Simulation summary

| Crystal | Space group | Method | Bulk elastic modulus [GPa] |
|---|---|---|---|
| InAl2PSb2 | P3m1 | PBEsol | 56 |
| Ga2Al2P3Sb | #156 | SevenNet-0 (machine-learned potential) | 69 |
| ScPd2Zn3 | P4mm | PBEsol | 124 |
| MnW2Co3Pt3Ni3 | #2 | MACE-MPA-0 (machine-learned potential) | 232 |
| In4PAs2Sb | R3m | PBEsol | 53 |
| B5P3AsSb | #160 | PBEsol | 146 |
| ZnCdHg3STe4 | #8 | Stillinger-Weber (force field) | 48 |
| Cu2GaBS4 | #82 | PET-OMAD-S (machine-learned potential) | 99 |